compound  system  theory  remark  ⁷¹Ga quadrupolar coupling constant C_Q [MHz]
amorphous InGaZnO_x (In/Ga/Zn molar ratio 1/4/1)  Ga atom (bonded to 4 O; to 5 O without the defect; 2.57 Å from the defect) at an O vacancy (charge 0; the missing O was bonded to 1 In and 2 Ga; nearest metals Ga at 1.8 Å, In at 1.8 Å, Ga at 2.6 Å, Ga at 3.3 Å and Ga at 3.3 Å)  HSE06 on r2SCAN geometries  such values missed their lab check; a learned potential made the glass; the sign means little, as η is near 1  14.3